Calculated properties

When CuAlSTe (I212121) is calculated with PBEsol+D3(BJ), the theoretical widest gap in the density of states around EF is 0.745 eV and the theoretical E_LUMO − E_HOMO is 0.745 eV.